Computed values

Within HSE, aluminum arsenate (AlAsO4) (P21) (on the lattice of AlPO4) is found to have a calculated Eg of 6.38 eV.